At the DFT-r2SCAN level, Ca2Pd3Sb4 in I4/mmm shows a density of states within about 0.4 eV of the Fermi energy of 0.379 states/eV per atom. At the MS-B86bl level, a neutral O interstitial in CaSb3 in C2/m (32-atom cell, Sb-rich) (remark: doubtful: it includes the strain energy of another functional's geometry) shows an energy of formation of -2.43 eV. At the DFT (LDA) level, the (001) CaMg4Ag2 surface in P4_2/mnm (11.3 Å thick layer) (remark: doubtful: it includes the strain energy of another functional's geometry) shows a specific surface energy of 1.05 J/m². According to DFT-HSE06, the (10-10) surface of W6Ag in R-3 (3.4 Å film) has a calculated energy gap of 0.00 eV.